DFT results

r²SCAN+rVV10 predicts that a (010) slab of InScAl2O6 in P21/c, no. 14 (film thickness 5.1 Å) has a surface energy of 1.3 J/m².